First-principles data

CoFe4Ni3Pt4 (Imm2, orthorhombic) by PBEsol => average DOS within approximately ±0.4 eV of the Fermi level 0.776 states/eV per atom, spin polarisation near the Fermi level -55.19 %, largest on-site spin moment 2.927 μB, mixing energy relative to FeCoPt and FeNiPt in the P63/mmc structure -1.971 meV/atom
AgBa2Ir3Sn4 (C222, orthorhombic), Al substituting for Sn (AlSn) (site 1 of 3), 1 in 12 by r2SCAN => average DOS within approximately ±0.4 eV of the Fermi level 0.652 states/eV per atom
Au4In (C2/m, monoclinic), neutral N at an interstitial site (N_i), 30-atom cell by HSE06 => average DOS within approximately ±0.4 eV of the Fermi level 0.244 states/eV per atom
Al3FeIr4 (P4/mmm, tetragonal) by HSEsol => average DOS within approximately ±0.4 eV of the Fermi level 0.298 states/eV per atom, spin polarisation near the Fermi level -17.25 %, largest on-site spin moment 3.716 μB